Calculated properties

rev-vdW-DF2 gives solid MoSn(tBu)2(C5H5)(Me)(CO)3 (molecular crystal, space group C2/c, 4 formula units per primitive cell) a closest intermolecular Mo···O contact of 4.07 Å.